First-principles data

- tetragonal Sc2CuO4 (P4/ncc, #130): PBEsol (remark: not the ground state) V/N 11.0 Å³ per atom